Computed values

- C2 Si1 Zr1 (space group P3m1), +2% biaxial strain in the (0001) plane: MACE-MPA-0 (machine-learned potential) (remark: without LO-TO splitting) highest Γ-point phonon frequency 680 cm^-1
- CsKCa2As2 (space group Pmmm): PET-MAD-S 1.6 (machine-learned potential) (remark: without LO-TO splitting) highest Γ-point phonon frequency 208 cm^-1